Simulation summary

With r²SCAN+rVV10, we obtain for a free-standing (-101) film of 8 cation layers cut from monoclinic (P21/c) HfO2 (with 3 HCl taken up on each face per 35 Å² cell) (remark: not checked against measurements) a surface energy (mean of both faces, relative to the crystal and free HCl at 0 K) of -0.13 J m-2, an energy with respect to the bulk monoclinic (P21/c) phase and isolated HCl at 0 K of -35.4 meV per cation and an average adsorption energy E_ads per HCl molecule, referenced to the clean slab (negative if favourable) of -1.430 eV.
With r²SCAN on r²SCAN+rVV10 geometries, we obtain for a free-standing (101) film of 8 cation layers cut from polar orthorhombic (Pca21) ZrO2 (polar axis c, at -3% biaxial strain, with 1 × (OH⁻ added on the positive face and H⁺ added on the negative face) per 35 Å² cell) (remark: not checked against measurements) a surface energy (mean of both faces, relative to the equally strained crystal and free H2O at 0 K) of 1.08 J m-2, an energy relative to the bulk monoclinic (P21/c) phase without strain and free H2O at 0 K of 432.7 meV per cation and an energy of the bulk counterpart under the same strain above the strain-free bulk P21/c phase of 137.6 meV per cation.
With HSE06 on r²SCAN+rVV10 geometries, we obtain for a free-standing (010) slab of polar orthorhombic (Pca21) Hf₀.₅Zr₀.₅O₂ with 6 cation layers (P ∥ c, alt. Hf/Zr planes, O swapped for 2 F on both sides, 2× per side per 27 Å²) (remark: not checked against measurements; it may have no barrier to the lower form; only metastable) a surface energy (mean of both faces, relative to the crystal and free HF and H2O at 0 K) of -1.07 J m-2, an excess energy over the bulk monoclinic (P21/c) polymorph and free HF and H₂O molecules at 0 K of -229.0 meV per cation, a ΔE_rxn per O exchanged for 2 F (clean-slab reference, HF consumed, H₂O formed, negative if favored) of -2.402 eV, an abs. face-to-face vacuum-level offset of 0.01 eV and an ionisation potential shift relative to the clean slab (measured from the bulk valence band maximum, averaged over the two faces) of 0.06 eV.